{"formula": "KCmPd6", "sg": "Fm-3m, #225", "xc": "r²SCAN", "density [g/cm^3]": 10.77, "energy relative to competing phases [meV/atom]": 189, "cohesive energy [eV/atom]": 3.90, "DOS at EF [per eV per atom]": 0.74}
{"formula": "La6CNI3", "sg": "C2", "xc": "r2SCAN+rVV10", "density [g/cm^3]": 6.46, "cohesive energy [eV/atom]": 4.94, "DOS at EF [per eV per atom]": 0.36}
{"formula": "KZnSb", "sg": "P63/mmc", "xc": "GGA-PBE", "density [g/cm^3]": 3.87, "cohesive energy [eV/atom]": 1.97}
{"formula": "Ag3GeS3", "sg": "R-3", "xc": "GGA-PBE", "density [g/cm^3]": 4.31, "energy relative to competing phases [meV/atom]": 63, "cohesive energy [eV/atom]": 3.06}
{"formula": "Ag6CdO8", "sg": "Fm-3m, #225", "xc": "r²SCAN", "density [g/cm^3]": 6.11, "cohesive energy [eV/atom]": 3.02, "DOS at EF [per eV per atom]": 0.461}
{"formula": "RbVF3", "sg": "P6_3/mmc, #194", "xc": "r2SCAN+U", "density [g/cm^3]": 3.89, "energy relative to competing phases [meV/atom]": 89}
{"formula": "KMoO2(AsO4)", "sg": "C2/c", "xc": "r2SCAN+rVV10", "density [g/cm^3]": 3.83, "energy relative to competing phases [meV/atom]": 50, "cohesive energy [eV/atom]": 4.88}
{"formula": "NaLiS", "sg": "P4/nmm", "xc": "r²SCAN", "density [g/cm^3]": 1.97, "energy relative to competing phases [meV/atom]": -10, "cohesive energy [eV/atom]": 3.27}